the gas-phase reaction BH2(NiPr2) → BH + HNiPr2 was studied in transition-state theory on ωB97M-V//PBE0-D3(BJ) (remark: not checked against measurements; the saddle lies below the separated products; the program warned about an electronic state), where its log10 k∞ (s⁻¹) at 200 °C equals -36.8, its log10 k∞ (s⁻¹) at 300 °C equals -27.2 and its log10 k∞ (s⁻¹) at 400 °C equals -20.4. Within ωB97X-D3(BJ), the product complex for the gas-phase ligand-exchange reaction Si(OCH3)4 + AlH3 → SiH(OCH3)3 + AlH2(CH3O) (singlet) is found to have an entropy relative to the separated reactants at 298 K and 1 bar of -167.6 J/(mol K), a length of the additional O-Al bond between the two reactants of 1.86 angstrom, an O-Al MBO (additional reactant–reactant bond) of 0.60 and a net Hirshfeld charge on the first reactant moiety of 0.04 e. the gas-phase abstraction Ni(tmeda)Cl2 + SiH3 → Ni(tmeda)Cl + SiH3Cl (tmeda: tetramethylethylenediamine) was studied in transition-state theory with Eckart tunneling on PBE0-D3(BJ)//ωB97X-D3(BJ) (ωB97X-V for some structures) (remark: not checked against measurements; in ωB97M-V at 300 °C it's limited by collisions, so only an upper bound; overstated, as the saddle lies below the reactants), where its log10 k at 100 °C (high-pressure limit, k in cm³ molecule⁻¹ s⁻¹) equals -9.4, its log10 k at 200 °C (high-pressure limit, k in cm³ molecule⁻¹ s⁻¹) equals -9.3, its log10 k at 300 °C (high-pressure limit, k in cm³ molecule⁻¹ s⁻¹) equals -9.3 and its log10 k at 400 °C (high-pressure limit, k in cm³ molecule⁻¹ s⁻¹) equals -9.3. the aqueous cleavage of the Si-N bond of Si(NH2)3-N(SiH3)2 (a cluster model of silicon nitride) by H2O2 (keeping its O-O bond) (3 further explicit waters, etchant at 1 mol/L) was studied in ωB97M-V/SMD//B3LYP-D4 (remark: this method missed its lab check), where its free energy of the pre-reaction complex with respect to the isolated reactants at 25 °C equals 16.3 kJ mol⁻¹ and its G_rel of the product complex (25 °C, reference: infinitely separated reactants) equals -19.4 kJ mol⁻¹. Within ωB97M-V//ωB97X-D3(BJ), the vapor-phase abstraction reaction of MoCl5 with hydrogen atoms producing MoCl4 and HCl (remark: this method missed its lab check on activation energies) is found to have an enthalpic barrier at 298 K from infinitely separated reactants along the triplet reaction path of 2.2 kJ mol⁻¹. Within r²SCAN+rVV10, rutile TiO2 with 1 In for Ti and 1 V for Ti in 8 formula units (lowest arrangement found, stress-free, space group P1) (remark: not checked against measurements) is found to have an average length of the bonds to titanium of 1.940 angstrom, a shortest bond distance involving titanium of 1.811 angstrom, a CN_eff(Ti) of 5.5, a maximum atomic displacement of Ti relative to its ideal position of 0.19 angstrom, an average length of the bonds to vanadium of 1.782 angstrom and a shortest bond distance involving vanadium of 1.721 angstrom. Within r²SCAN ΔSCF on r²SCAN+rVV10 geometries, bare GaN(10-10) (remark: its lab check passed, but had no case like this; its calibration, in a metal, may not carry over) is found to have a Ga 2p3/2 core-level binding energy of an interior atom about 5 Å below the surface (relative to vacuum, calibrated against one experimental peak) of 1121.56 eV. Within HSE06 on r²SCAN geometries, As-site-doped InAs (F-43m) with 6.6×10²⁰ Te atoms per cm³ (3.7% of that sublattice) (periodic array of neutral dopants, at the undoped r2SCAN+rVV10 lattice, no spin-orbit coupling) (remark: this method missed its lab check) is found to have a theoretical host band gap change from the same number of free electrons alone (jellium countercharge, no dopant atoms) of -0.038 eV. one helium atom on free-standing single-layer hexagonal BN containing a single nitrogen vacancy (the relaxed defect's two sides differ, and one is called the upper) was studied in rev-vdW-DF2 on r²SCAN+rVV10 geometries (remark: r2SCAN+rVV10 missed its lab check on the few such cases measured; partly strain, at r2SCAN+rVV10's lattice constant), where its E_TS − E_sheet − E_gas for permeation equals 3.61 eV and its barrier to pass through the sheet from its physisorption well on the upper side equals 3.63 eV. Within r²SCAN+rVV10, the band of the bend of OH bonded to two Hf (mixed with the Hf-O stretch of OH bonded to two Hf; the 3rd highest in wavenumber of 3 such; one mode per cell) at the reacting site before the step O-HfCl3* + H2O → O-HfCl2(OH)* + HCl (earlier: HfCl4 binds at O-H and loses Cl as HCl) on hydroxylated monoclinic HfO2(-111), with 2.3 terminal OH and 2.3 bridging OH per nm² (1.3 nm² cell) (remark: not checked against measurements) is found to have an out-of-plane IR intensity per cell of 19 km/mol. The band of the bend of NH bonded to two Si (the higher in wavenumber of 2 such; one mode per cell) at the reacting site before the step N-H* + SiMe2(NMe2)2 → N-SiMe2(NMe2)* + HNMe2 on β-Si3N4(0001) surface terminated with 6.0 NH2 and 6.0 NH per nm² (1.5 nm² cell) was studied in r²SCAN+rVV10 (remark: not checked against measurements), where its out-of-plane IR intensity per cell equals 9.2 km/mol. Within optB88-vdW//rev-vdW-DF2, the elementary step CH2CHO* + * → CHCHO* + H* on Mo(321) (remark: not checked against measurements) is found to have a reaction energy with each species adsorbed separately of -0.47 eV. Within ωB97M-V/C-PCM//B3LYP-D4, aqueous-phase Si–C scission by F⁻ in the Si(CH2SiH3)2(OH)-CH2SiH3 cluster model of SiC or SiCO (3 further explicit waters, etchant at 1 mol/L, associative path) (remark: this method missed its lab check) is found to have a Δ‡G at 25 °C (greatest increase from the reactants or any preceding local minimum) of 138.3 kJ mol⁻¹ and a lg(k/s⁻¹) per bond from Eyring theory at 25 °C and c(etchant) = 1 mol/L of -11.4. The etch step HCl(g) → Cl (on 1 Zr) + H (on 1 O) (HCl splitting its H-Cl bond, starting over Zr and O) on fluorinated monoclinic ZrO2(-111), with 18.0 F per nm² (1.33 nm² cell) was studied in r²SCAN+rVV10 (remark: the surface is metastable, as it has a lower form), where its slab HOMO energy vs. vacuum before the reaction step equals -9.63 eV, its slab LUMO energy vs. vacuum before the reaction step equals -4.92 eV and its dipole change Δμ per cell along the outward surface normal (adsorbed-product state minus starting surface) equals -0.22 e Å. WCl5 adsorbed on Ru(0001) precovered with 1 ML H in fcc hollows (coverage 0.99 per nm², intact) was studied in vdW-DF2 (remark: not checked against measurements), where its adsorption energy E_ads (negative = exothermic) equals -0.52 eV. the reaction N2* → 2 N* on Si-terminated C54-TiSi2(111) was studied in rev-vdW-DF2, where its length of the breaking N-N bond at the TS equals 1.74 angstrom, its TS imaginary mode frequency with a frozen slab (absolute value) equals 225 cm-1, its net adsorbate charge at the transition state from Bader analysis equals -2.73 e and its ZPE correction to E_a,fwd equals -0.05 eV.